Computed values

[r²SCAN] Si: silicon with 1 C and 4 O added, structure 4957ea: energy relative to the initial configuration = -0.66 eV